Calculated properties

solid Al(C4H14BN2)2H (C4H14BN2 has SMILES CN(C)[BH2-]N(C)C), molecular crystal, space group Pnn2, 2 formula units per primitive cell, an ordered model of a disordered crystal | rev-vdW-DF2 (remark: this method missed its lab check on differences between like compounds; this functional's sublimation energies depend on the pseudopotentials) | electronic sublimation energy (no vibrational corrections): 110.1 kJ mol⁻¹ | Δ_subH at 298 K: 106.6 kJ mol⁻¹ | negative of the intermolecular contribution to the lattice energy (−U_inter): 112.1 kJ mol⁻¹ | energy of the gas-phase optimised molecule relative to the isolated molecule in its crystal conformation: -2.0 kJ mol⁻¹
near-interface H interstitial in SiO2/Si(001), 7.1 Å from interface 1 into the Si, q = +1: bonded to 2 Si, q = -1: bonded to 1 Si | TASK (remark: one site in one model; a metastable level in HSE06; its depth differs with its charge; the same calculation in HSE06 missed its lab check) | E_t − E_v (0/-1), Si: 0.60 eV
ordered Hf0.5Zr0.5O2 (#7), F atom occupying an O lattice site, polar orthorhombic phase, Hf and Zr in alternate (001) planes, charge -1, on the O site with 2 Zr at 2.03 to 2.16 Å and 1 Hf at 2.13 Å, atom: Zr with 6 O at 2.09 to 2.51 Å and 1 F at 2.21 Å, 2.2 Å from the defect | HSE06 ΔSCF on r²SCAN geometries (remark: such values missed their lab check, which had only other elements) | Zr 3d core-level shift (CLS) referenced to the ideal bulk crystal: -2.10 eV
GaN (wurtzite), Lu content 8.33% of cation sites, (0001)-oriented film at +2% biaxial strain, single Ga44Lu4N48 special quasirandom structure | PBEsol (remark: not checked against measurements) | lattice parameter a: 3.290 angstrom | unit-cell parameter c: 5.148 angstrom
fluorinated α-Al2O3(0001) surface bearing 15.3 bridging F/nm², after 4.4 O/nm² were each substituted by 2 F, removal of one surface atom as AlF3(g), surface unit cell of 1.37 nm² | r²SCAN+rVV10 (remark: not checked against measurements; a rebuilt layer, which a real surface needn't reach; an upper bound) | lowest-energy removal cost among the sites examined, any ligands taken off the surface: 3.05 eV
Os2Al3 (#139), Cl interstitial | LAK + defect scattering theory (remark: not checked against measurements) | average residual resistivity per at.% over crystal directions, dilute limit: 73.2 μΩ cm per at.%
a free-standing (001) film of 6 cation layers cut from brookite (Pbca) TiO2, indexed on a 9.2 × 5.4 × 5.1 Å cell, at +2% biaxial strain, bare | PBEsol on r²SCAN+rVV10 geometries (remark: not checked against measurements) | surface energy (mean of both faces, relative to the equally strained crystal): 0.94 J/m2 | absolute electrostatic potential energy difference between the vacuum regions on either side of the slab: 0.00 eV
Cl at the Σ5 (210)[001] symmetric tilt grain boundary in fcc Cu, one solute atom per 0.86 nm² | r2SCAN (remark: only its sign was checked against measurements) | Rice-Wang embrittlement energy per solute atom, signed negative for embrittlers and positive for cohesion enhancers, solute not redistributed after cleavage: -2.92 eV | ΔW_sep (solute at its as-cleaved surface site): -0.55 J/m2
isolated neutral Ga–Ir atom pair, ΔE = E_pair − ΣE_atom, lowest electronic state identified | scalar-relativistic PBE0 (remark: not checked against measurements; lacks spin-orbit coupling, which matters here) | two-body interaction energy at 1 Å separation: 176.8 eV | two-body interaction energy at 1.1 Å separation: 110.4 eV | two-body interaction energy at 1.2 Å separation: 69.28 eV | two-body interaction energy at 1.3 Å separation: 43.14 eV | two-body interaction energy at 1.4 Å separation: 26.25 eV | two-body interaction energy at 1.5 Å separation: 15.35 eV
unimolecular gas-phase decomposition of HCOOH to HCO + OH, parent molecule: formic acid | r²SCAN-D4//ωB97X-D3(BJ) (remark: not checked against measurements) | 0 K bond dissociation energy: 4.54 eV
the aqueous equilibrium [WO2(C2H4O2)(OH)2(H2O)] ⇌ [WO2(C2H3O2)(OH)2(H2O)]⁻ + H⁺, ligand, in any protonation state: acetate | ωB97M-V/SMD//B3LYP-D4 with 12 explicit outer waters (remark: this method missed its lab check; the method's mean absolute error on like measurements is 1.6 log units) | −log K_a at 25 °C: 1.4 | standard-state reaction Gibbs free energy (25 °C): 7.7 kJ mol⁻¹
gas-phase dissociative ionization e⁻ + LaMeCl2 → LaMeCl⁺ + Cl + 2 e⁻ | ωB97M-V//ωB97X-D3(BJ) (remark: not checked against measurements) | minimum energy thermochemically required for the reaction at 0 K: 10.90 eV